LDA gives the (100) facet of ordered Mg<sub>0.5</sub>Zn<sub>0.5</sub>O (P-4m2, tetragonal) (t<sub>film</sub> = 14.6 Å) an electron affinity of 4.15 eV. rVV10 predicts that a nanosheet of HoIS (Pmmn, orthorhombic) (number of layers: 1) (remark: doubtful: the cells may be in different spin or electronic states, so their differences needn't come from the stated change) has a cleavage energy of 0.15 J/m2.